First-principles data

one adsorbed rhodium atom at a step with a triangular microfacet (B type) on the (111) surface of platinum | transition-state theory on PBEsol (remark: the same calculation in r2SCAN+rVV10 missed its lab check on barriers; functionals disagree on its spin; the prefactor is assumed, and may be tenfold off) | per-path rate constant for interlayer exchange down the step at 25 °C: 530 s⁻¹ | per-path rate constant for interlayer exchange down the step at 100 °C: 47000 s⁻¹ | per-path rate constant for interlayer exchange down the step at 250 °C: 7.7e+06 s⁻¹ | per-path rate constant for interlayer exchange down the step at 400 °C: 1.3e+08 s⁻¹